Simulation summary

[r2SCAN] LiAcW2O8 [P-1, No. 2]: E_f = -2.75 eV/atom
[r2SCAN+U] VHP2O7 [P2_1, No. 4]: E_f = -2.32 eV/atom
[r2SCAN] Bi4Ti3O12 [C2/m, No. 12]: E_f = -2.26 eV/atom
[r2SCAN] Sr2LaPd4Sn3 [P-4m2]: E_f = -0.79 eV/atom
[r2SCAN] Y6Ru2Cu [Immm, No. 71]: E_f = -0.23 eV/atom
[r2SCAN+U+rVV10] CsRb2CrCl8 [P2/m, No. 10]: E_f = -1.60 eV/atom
[r2SCAN+rVV10] LaY2Sb3 [Immm, No. 71]: E_f = -1.43 eV/atom
[r2SCAN] Mn2PtGe [P4/mmm]: E_f = -0.45 eV/atom
[r2SCAN] HfRu3B [Pm-3m, No. 221]: E_f = -0.52 eV/atom
[r2SCAN] Cr4RhIr7 [P-1, No. 2]: E_f = -0.16 eV/atom
[r2SCAN+rVV10] ScInSnCl6 [P312, No. 149]: E_f = -1.71 eV/atom
[r2SCAN] ScPdCuAu [F-43m, No. 216]: E_f = -0.57 eV/atom